First-principles data

CrTi4CN4 (C2/m, #12), neutral Ti monovacancy (next to 2 C and 4 N), 30-atom host supercell; PBEsol (remark: not the ground state); spin polarization P close to the Fermi level: -6.34 %; net spin magnetisation per cell: 5.349 μB; highest spin magnetic moment among all atomic sites: 1.891 μB
In6AlAs2Sb5 (Cm), neutral In-on-Sb antisite (site 1 of 5), 42-atom cell; HISS (remark: doubtful: the moment doesn't fit the electron count, so bands are partly filled on this k-mesh); calculated energy gap between occupied and unoccupied states: 0.000 eV; net spin magnetisation per cell: 0.998 μB; highest spin magnetic moment among all atomic sites: 0.122 μB
MoV (Pmmn, #59); vdW-DF-cx (remark: doubtful: it includes the strain energy of another functional's geometry); formation energy from the elements: -0.09 eV per atom
Ag4Ti (I4/m, #87); HSEsol (remark: doubtful: the average over energy may be far from the value at the Fermi level itself, and can even change the other way); mean density of states in a window of roughly ±0.2 eV centred on E_F: 0.455 states/eV per atom